Compound & Space group & System & Method & Remark & Result \\
\hline
non-crystalline In–Ga–Zn oxide with [In]:[Ga]:[Zn] = 3:2:1 & - & quenched structure 4, no defects & HSE06 ΔSCF on r2SCAN geometries & such values missed their lab check; a learned potential made the glass & offset of the average oxygen 1s minus indium 3d binding-energy difference from the crystalline In2O3 value 0.09 eV; average O 1s − Ga 2p core-level binding energy difference minus that of crystalline β-Ga2O3 -0.41 eV; offset of the average oxygen 1s minus zinc 2p binding-energy difference from the crystalline ZnO value -0.34 eV \\
hydroxylated α-Al2O3(0001) surface with 5.1 terminal and 5.1 bridging OH groups per nm² & - & surface O atom (bonded to 3 Al; accepting an H bond from O; 2.3 Å below the adsorbate-free surface's top heavy atom) beside intact adsorbed acetic acid, 0.73 nm⁻² coverage & PBEsol ΔSCF on r2SCAN+rVV10 geometries & a bond of the surface opens & O 1s binding energy (referenced to the vacuum level of the adsorbate-free surface, calibrated to one measured line) 536.43 eV; XPS chemical shift of O 1s from the substrate component -0.08 eV \\
HCHO* → HCO* + H* step on the (111) facet of Rh precovered with 1.3 hfac per nm² & - & 1.57 nm² cell, hfac: hexafluoroacetylacetonate & rev-vdW-DF2 & this method missed its lab check on clean surfaces' barriers & activation energy from the adsorbed reactant 0.14 eV; reverse Ea relative to isolated adsorbed products 0.61 eV \\
HfSiO4 & I41/amd & B on Si's site next to a vacancy of O, charge 0, Cs symmetry, atom: the defect's B, with 3 O as neighbours & r2SCAN & - & highest single-atom vibrational wavenumber with all other atoms frozen 1078 cm-1; middle principal Einstein frequency of the atom with the rest of the lattice held fixed 958 cm-1; single-atom vibrational frequency in the softest direction with all other atoms frozen 582 cm-1 \\
a shorted capacitor of polar (Pca21) Hf0.5Zr0.5O2 (001) between Ti-ended TiN(111) electrodes & - & 8 cation planes thick, ordered alloy, rock-salt TiN strained to fit the film, single domain, polarization counted from cubic fluorite, with Ga in place of all the outermost cations and 1/2 O removed for each outermost cation at its top interface, polarized away from the top interface & PBEsol on r2SCAN+rVV10 geometries & the same calculation in HSE06 missed its lab check; an interface reacted; the film became distorted at an interface & electron Schottky barrier height with polarization pointing away from the interface 1.93 eV; EC − EF at the interface that the polarisation points towards 0.27 eV; EF − EV at the interface that the polarisation points away from 2.14 eV; hole Schottky barrier height with polarization pointing toward the interface 3.80 eV \\
bare monoclinic ZrO2(001) slab & - & etch step HCl(g) → Cl (on 2 Zr) + H (on 1 O), with the surface's O-Zr formed (HCl splitting its H-Cl bond, starting over Zr and O), 1.07 nm² surface cell & r2SCAN+rVV10 & not checked against measurements; no saddle was found; the surface is metastable, as it has a lower form & energy barrier measured from the path's initial state 0.00 eV \\
TaP & I41md & free-standing 1.14 nm thick (001) film, 8 atomic layers, unlike faces with the top one Ta-terminated, with 9 H atoms/nm² adsorbed in an ordered layer on the top face, 300 K, current along the more conductive in-plane <100> axis & PBEsol + non-self-consistent spin-orbit coupling on rescaled r2SCAN geometries & not checked against measurements; for the clean film: functionals differ widely on its moments & ballistic conductance ratio G/G_clean (same crystallographic direction) 0.698 \\
reaction HI* → H* + I* on Mo(110) precovered with 2.3 (Cp) per nm² & - & surface cell area 1.75 nm² & harmonic transition-state theory on rev-vdW-DF2 & this method missed its lab check on clean surfaces' barriers; the saddle is mainly another motion than the bond's breaking & log10(k1/s⁻¹), forward step, T = 200 °C 12.5; log10(k1/s⁻¹), forward step, T = 300 °C 12.6; log10(k1/s⁻¹), forward step, T = 400 °C 12.7; lg(k_rev/s⁻¹) at 300 °C, site-normalised, unit coverages -8.8 \\